Computed values

| Formula | Space group | Theory | Remark | Formation energy [eV per atom] | experiment |
|---|---|---|---|---|---|
| LiHfRhPb | F-43m | DFT (PBEsol) | - | -0.5 | - |
| CsClF<sub>6</sub> | R-3m | DFT-LDA | - | -1.5 | - |
| AuAgIn | P4/nmm | DFT (PBEsol) | - | -0.1 | - |
| Sr2MgP2 | Cmc21 | PET-MAD-S 1.6+D3(BJ) (machine-learned potential) | - | -1.3 | - |
| CaLaAlGaSi<sub>2</sub> | C2/m | DFT (r2SCAN) | - | -0.6 | - |
| orthorhombic calcium difluoride | - | AM05 | doubtful: it includes the strain energy of another functional's geometry | -3.8 | CaF2 (fluorite, Fm-3m): formation enthalpy = -4.2425 eV/atom (298.15 K) |
| RuPt<sub>4</sub> | I4/m | TM | doubtful: it includes the strain energy of another functional's geometry | 0.0 | - |
| ordered RbBr<sub>0.2</sub>I<sub>0.8</sub> | I4/mmm | DFT (PBEsol) | - | -1.7 | - |
| WIr | P4/mmm | RPA@r2SCAN | - | -0.3 | - |
| MgSc<sub>2</sub>Sn | P4/mmm | PET-OMat-S (machine-learned potential) | - | -0.4 | - |
| ordered Ba<sub>0.5</sub>Ca<sub>0.5</sub>O | P6<sub>3</sub>/mmc | DFT (r2SCAN) | - | -2.9 | - |
| ScMgLa2 | Pmm2 | DFT (PBEsol) | - | 0.0 | - |